When an O atom (bonded to 2 In and 1 Zn; 3.74 Å from the defect) at interstitial H (charge +1; as a hydroxyl; nearest metals Ga at 2.4 Å, In at 2.7 Å, Zn at 2.9 Å, In at 2.9 Å and Zn at 3.2 Å) in InGaZnO4 (amorphous, low density, 4.75 g/cm³) is calculated with r²SCAN (remark: not checked against measurements; a learned potential made the glass; without the cell's charged background, about 0.2 eV higher per unit of positive charge; with the core hole its sign may differ), the O 1s BE shift (initial state only) vs. mean O BE of the defect-free film is 0.39 eV and the initial-state chemical shift of the O 1s XPS binding energy from the same atom's defect-free value is 0.29 eV.
When the reaction Ir(MeCp)* → Ir(cyclo[C(CH2)CHCHCHCH])* + H* on Ir(211) is calculated with RPBE//rev-vdW-DF2, the Ea from the adsorbed reactant is 0.72 eV.
We ran r2SCAN+rVV10 on AlMe2Cl adsorbed on fluorinated MgO(111), with 13.1 bridging F per nm² (molecular adsorption, coverage 1.09 nm⁻²) and found that its net Bader charge of the adsorbate is 0.04 e and its change in vacuum level on adsorption is 0.55 eV.
When a Si atom (in C5H13O2Si; bonded to 2 O and C, and to 2 Mo of the surface) of reacted Si(nPr)(OMe)3 (split into C5H13O2Si (on Mo) and CH3O (on Mo)) on bare Mo(110) (coverage 0.65 per nm²) is calculated with r2SCAN ΔSCF on r2SCAN+rVV10 geometries (remark: not checked against measurements; other products may be lower), the core-level Si 2p3/2 binding-energy shift (relative to Si bonded to 3 O and C in gaseous Si(nPr)(OMe)3, after adding the adsorbate-free surface's work function) is -1.63 eV, the initial-state part of the Si 2p3/2 shift (relative to Si bonded to 3 O and C in gaseous Si(nPr)(OMe)3, after adding the adsorbate-free surface's work function) is 1.39 eV and the final-state (screening) part of the Si 2p3/2 shift (relative to Si bonded to 3 O and C in gaseous Si(nPr)(OMe)3, after adding the adsorbate-free surface's work function) is -3.02 eV.
When the reaction Si-N + NH3 → Si-NH2 + H-N of one molecule with one Si-N bond in hydrogenated amorphous silicon carbonitride (SiCN:H) with 21% H (modelled as Si46N32C26H28) (at one 1.84 Å bond picked for a low transition state, with the attacked Si bonded to 1 N and 3 C, and the leaving N to 3 Si at angles of 84° and 132° to the bond) is calculated with r2SCAN+rVV10 (remark: this method missed its lab check on reaction energies; the glass is a bond-switching model; this glass's gap and easiest reactions may be those of defects), the ΔEr with respect to the isolated gas molecule and the empty glass host (exothermic if < 0) is -0.97 eV.
When *RhCl(CO)2 → *RhCl(CO) + *CO on Rh(111) (CO precoverage 7.9 nm⁻²) (1.01 nm² surface supercell) is calculated with optB88-vdW//rev-vdW-DF2 (remark: the same calculation in rev-vdW-DF2 missed its lab check on clean surfaces' barriers), the ΔETS relative to the clean surface (gas-phase reference for both) is 1.31 eV.
We ran ωB97M-V//ωB97X-D3(BJ) on dissociative electron ionisation of an isolated CdI molecule into Cd⁺, neutral I and 2 outgoing electrons (remark: not checked against measurements) and found that its thermodynamic threshold (T = 0 K) is 9.79 eV.
We ran rev-vdW-DF2 on SiBr2CH3* → SiBrCH3* + Br* on the Si-terminated tetragonal WSi2(112) surface (remark: not checked against measurements) and found that its ΔE of reaction with adsorbates at infinite separation is -0.43 eV.
When the 180° domain wall on (11-20) in wurtzite Al0.833Sc0.083B0.083N (the armchair inversion boundary, one random arrangement of 240 sites) is calculated with LDA on r2SCAN+rVV10 geometries (remark: not checked against measurements), the EDW is 262 mJ/m² and the mean ΔEDW,mig (flat wall, single step) is 222 mJ/m².
We ran LAK + Landauer transport on P replacing Si at the (131) twin boundary of C54-type TiSi2 (solute coverage 2.74 nm⁻², axes a < b < c) (remark: the same calculation in r2SCAN missed its lab check on pure metals' clean boundaries; may not be converged) and found that its RA_doped − RA_clean is -0.030 fΩ m², its areal resistance is 1.88 fΩ m², its mean electron reflectivity is 54.1 % and its G/A (Landauer) is 0.2882 ×10¹⁵ S/m².
When the gas-phase ion-pair formation e⁻ + ZnEt2(AsH3) → ZnEt(AsH3)⁺ + C2H5⁻ + e⁻ is calculated with B2GP-PLYP-D3(BJ)//ωB97X-D3(BJ) (remark: not checked against measurements), the thermodynamic threshold (T = 0 K) is 8.47 eV.
We ran r2SCAN+rVV10 on a free-standing (011) slab of polar orthorhombic (Pca21) HfO2 with 8 cation layers (c is the polar axis, O adatoms bound as peroxide, 3 per 37 Å² on each surface) (remark: not checked against measurements) and found that its avg. bond length (cation layer no. 1 from the +P surface) is 2.128 Å, its avg. bond length (cation layer no. 2 from the +P surface) is 2.122 Å, its avg. bond length (cation layer no. 3 from the +P surface) is 2.115 Å, its avg. bond length (cation layer no. 4 from the +P surface) is 2.117 Å, its avg. bond length (cation layer no. 5 from the +P surface) is 2.115 Å and its avg. bond length (cation layer no. 6 from the +P surface) is 2.114 Å.
When an O atom (bonded to 1 Ga and 3 Zn; 2.84 Å from the defect) at an O vacancy holding two H (charge 0; as two H on metals; the missing O was bonded to 2 Ga and 1 Zn; nearest metals Ga at 1.7 Å, Zn at 1.9 Å, Ga at 2.9 Å, Zn at 3.4 Å and Zn at 3.6 Å) in amorphous ternary oxide containing gallium and zinc in a mole ratio of 1 to 5 is calculated with r²SCAN (remark: such values missed their lab check; a learned potential made the glass; includes a lasting rearrangement of the glass), the ¹⁷O C_Q is 2.75 MHz and the electric field gradient asymmetry parameter is 0.58.
We ran r²SCAN on zb-Al0.83Sc0.17N:Y with Y on 2.08% of cation sites (no applied stress, one SQS realization with cell contents Al39Sc8YN48) (remark: not checked against measurements) and found that its a-axis length is 4.472 Å.
When S substituting for Al at the coincidence interface of Al-terminated θ-CuAl2(001) with O-terminated α-quartz SiO2(0001) (substituting on the most compressed Al site, one solute atom per 1.08 nm², matched at 3:5 surface cells, rotated by 15°, SiO2 strained by 3.5% and -0.4%) is calculated with r²SCAN (remark: not checked against measurements; an idealized interface, with no sites tried inside the SiO2; the partner has distorted; the solute relaxes over 1 Å off that site), the E_seg relative to a substitutional site in bulk CuAl2 (negative if bound) is -0.86 eV.
When one Sb atom on free-standing monolayer 1H-MoS2 with two neighbouring S vacancies in the upper face is calculated with r2SCAN+rVV10 (remark: not checked against measurements), the energy barrier for penetration through the sheet from above, measured from the landing site is 6.34 eV and the Eb(bottom→top) through the sheet, referenced to the landing site is 3.72 eV.
We ran transition-state theory on ωB97M-V//r2SCAN+rVV10 on the reaction Si2H6(g) → SiH3* + SiH3* (dissociative adsorption; SiH3 goes to the Si atom and SiH3 to the Ge atom) at the two atoms of one dimer (bare Si and bare Ge) on otherwise H-covered Si(001) with a (2×1) reconstruction (surface cell area 2.36 nm²) (remark: r2SCAN+rVV10 missed its lab check on barriers) and found that its log10 of the surface reaction rate constant in s⁻¹, starting from the adsorbed state, at 800 °C is 8.8 and its log10 of the surface reaction rate constant in s⁻¹, starting from the adsorbed state, at 1000 °C is 9.3.
When a pair of neutral O and Si atoms in vacuum (lowest-energy electronic solution found, head-on encounter, energy as ECM) is calculated with scalar-relativistic r2SCAN (remark: not checked against measurements), the minimum approach distance at an energy of 1 eV is 1.136 Å, the minimum approach distance at an energy of 3 eV is 1.110 Å, the minimum approach distance at an energy of 10 eV is 1.041 Å, the minimum approach distance at an energy of 30 eV is 0.925 Å, the minimum approach distance at an energy of 100 eV is 0.727 Å and the minimum approach distance at an energy of 300 eV is 0.4988 Å.
When vacant O site near the boundary between non-crystalline SiO2 and non-crystalline InGaZnO4 (model 2) (site with 3 Ga and 1 In neighbors in amorphous InGaZnO4, 5.5 Å away from interface 2) is calculated with HISS (remark: one site in one model; a metastable level in HSE06; the glass itself may hold the carrier; not converged with the cell's size; the same calculation in HSE06 missed its lab check), the E(+1/0) − EV, with EV of amorphous InGaZnO4 is 3.41 eV.
When an H atom (of a hydroxyl; nearest O at 0.976 and 1.83 Å; its O has Zn at 1.96 Å (which has 4 O), Zn at 2.03 Å (4 O), In at 2.46 Å (4 O)) at interstitial H (charge -1; as a hydroxyl; nearest metals Zn at 2.3 Å, Zn at 2.4 Å, Zn at 2.4 Å, Zn at 2.5 Å and In at 2.8 Å) in amorphous ternary oxide containing indium and zinc in a mole ratio of 1 to 5 is calculated with r²SCAN (remark: such values missed their lab check, which had only other elements; a learned potential made the glass; it may ionize in a larger cell; metals trap two of the electrons, and in HSE06 such forms are almost never as stable as charge +1), the C_Q(²H) is 0.256 MHz and the electric field gradient asymmetry parameter is 0.07.
We ran PBEsol ΔSCF on r2SCAN+rVV10 geometries on a C atom (bonded to H and 2 O) of intact adsorbed HCOOH on dehydrated a-SiO2 surface carrying free OH groups (1.4 per nm²) alongside strained, exposed Si atoms (coverage 0.69 × 10¹⁴ cm⁻²) (remark: its lab check passed, but had no case like this; one small patch, and a learned potential made the glass; the surface is metastable, as it has a lower form; at best metastable, as a reacted form is lower; less sure, as electrons probably drifted into a level that the hole pulls down) and found that its binding energy Eb of the carbon 1s level with respect to the vacuum level of the surface without adsorbates (calibrated to one measured line) is 296.14 eV.
We ran PBE0-D3(BJ)/SMD//B3LYP-D4 on aqueous hydrolysis of the silicon–nitrogen bond by H2O in silicon nitride modeled as the Si(OH)3-NHSiH3 cluster (microsolvated by 3 additional waters, in pure water, associative channel) (remark: this method missed its lab check; in ωB97M-V/SMD it lies below a neighboring minimum, so is no barrier from that side) and found that its ΔG‡(TS2) with respect to the separated reactants for Si–N bond scission at 25 °C is 26.2 kJ/mol.
We ran RPBE-D3//r2SCAN+rVV10 on SiF4 adsorbate on NH2/NH-terminated β-Si3N4(0001) (6.0 NH2 nm⁻², 6.0 NH nm⁻²) (molecular adsorption, coverage 0.67 nm⁻²) (remark: not checked against measurements) and found that its binding energy to the surface (negative if bound) is -0.60 eV.
We ran rev-vdW-DF2 on (O2)_S defect in isolated 1L 1T-HfS2 (remark: a shallow level, mostly set by the cell's size; depends on the cell's size; one charge is never the lowest in HSE06 (negative U); such values missed their lab check) and found that its transition level ε(-/2-) measured from the VBM is 0.61 eV, its transition level ε(-/2-) measured down from the CBM is 0.61 eV and its absolute (-1/-2) transition level (vacuum level = 0) is -5.90 eV.